DFT results

r²SCAN+rVV10 run on KPuS2 in R-3m finished: conduction-band density-of-states effective mass = 14 m_e, conduction-band effective DOS at 300 K = 1.3e+21 per cm³, energy separation to the next conduction band of the same spin = 0.06 eV, exchange splitting between the conduction band minima of the two spin channels = 0.99 eV, effective mass of a hole (m*h) = 0.68 m_e, valence-band density-of-states effective mass = 0.60 m_e
r²SCAN run on indium aluminum fluoride (In3Al2F9) in R-3c finished: conduction-band density-of-states effective mass = 1.8 m_e, conduction-band effective DOS at 300 K = 5.9e+19 per cm³, energy distance from the lowest conduction band to the next = 0.00 eV, effective mass of a hole (m*h) = 3.9 m_e, valence-band density-of-states effective mass = 6.5 m_e, effective valence band density of states (300 K) = 4.1e+20 per cm³
r²SCAN run on Na2Mn(NH2)4 in P2_1/c finished: conduction-band density-of-states effective mass = 0.46 m_e, conduction-band effective DOS at 300 K = 7.7e+18 per cm³, energy separation to the next conduction band of the same spin = 0.70 eV, effective mass of a hole (m*h) = 5.1 m_e, valence-band density-of-states effective mass = 9.2 m_e, effective valence band density of states (300 K) = 7e+20 per cm³
r²SCAN+U run on Ra2La2Mn4O11 in Cmmm finished: conduction-band density-of-states effective mass = 1.3 m_e, conduction-band effective DOS at 300 K = 3.9e+19 per cm³, energy separation to the next conduction band of the same spin = 0.22 eV, effective mass of a hole (m*h) = 0.84 m_e, valence-band density-of-states effective mass = 5.0 m_e, effective valence band density of states (300 K) = 2.8e+20 per cm³
r²SCAN+rVV10 run on Sr4GeTe5 in I4 finished: conduction-band density-of-states effective mass = 0.90 m_e, conduction-band effective DOS at 300 K = 2.1e+19 per cm³, energy distance from the lowest conduction band to the next = 0.44 eV, effective mass of a hole (m*h) = 0.97 m_e, valence-band density-of-states effective mass = 2.1 m_e, effective valence band density of states (300 K) = 7.8e+19 per cm³
r²SCAN+U run on CaLaMnTiO6 in Pc finished: conduction-band density-of-states effective mass = 0.77 m_e, conduction-band effective DOS at 300 K = 1.7e+19 per cm³, energy separation to the next conduction band of the same spin = 0.27 eV, effective mass of a hole (m*h) = 1.0 m_e, valence-band density-of-states effective mass = 2.7 m_e, effective valence band density of states (300 K) = 1.1e+20 per cm³
r²SCAN run on calcium copper fluoride (CaCu2F6) in C2/m finished: conduction-band density-of-states effective mass = 24 m_e, conduction-band effective DOS at 300 K = 2.9e+21 per cm³, energy separation to the next conduction band of the same spin = 0.00 eV, effective mass of a hole (m*h) = 28 m_e, valence-band density-of-states effective mass = 22 m_e, effective valence band density of states (300 K) = 2.5e+21 per cm³
r²SCAN run on AgPS3 in C2/m finished: conduction-band density-of-states effective mass = 1.6 m_e, conduction-band effective DOS at 300 K = 4.9e+19 per cm³, energy distance from the lowest conduction band to the next = 0.77 eV, effective mass of a hole (m*h) = 2.1 m_e, valence-band density-of-states effective mass = 6.1 m_e, effective valence band density of states (300 K) = 3.8e+20 per cm³
r²SCAN+rVV10 run on Cs2PuCl4F2 in C2/m finished: conduction-band density-of-states effective mass = 16 m_e, conduction-band effective DOS at 300 K = 1.6e+21 per cm³, energy separation to the next conduction band of the same spin = 0.12 eV, exchange splitting between the conduction band minima of the two spin channels = 1.23 eV, effective mass of a hole (m*h) = 13 m_e, valence-band density-of-states effective mass = 13 m_e
r²SCAN run on barium gold oxide (Ba2AuO3) in Cmcm finished: conduction-band density-of-states effective mass = 2.1 m_e, conduction-band effective DOS at 300 K = 7.6e+19 per cm³, energy distance from the lowest conduction band to the next = 0.00 eV, effective mass of a hole (m*h) = 5.0 m_e, valence-band density-of-states effective mass = 9.6 m_e, effective valence band density of states (300 K) = 7.4e+20 per cm³
r²SCAN+rVV10 run on francium rubidium iodide (FrRbI2) in R-3m finished: conduction-band density-of-states effective mass = 0.33 m_e, conduction-band effective DOS at 300 K = 4.8e+18 per cm³, energy distance from the lowest conduction band to the next = 1.75 eV, effective mass of a hole (m*h) = 2.7 m_e, valence-band density-of-states effective mass = 5.1 m_e, effective valence band density of states (300 K) = 2.8e+20 per cm³
r²SCAN+rVV10 run on KZnSbS3 in P2_1/m finished: conduction-band density-of-states effective mass = 2.0 m_e, conduction-band effective DOS at 300 K = 6.8e+19 per cm³, energy distance from the lowest conduction band to the next = 0.39 eV, effective mass of a hole (m*h) = 1.9 m_e, valence-band density-of-states effective mass = 6.9 m_e, effective valence band density of states (300 K) = 4.6e+20 per cm³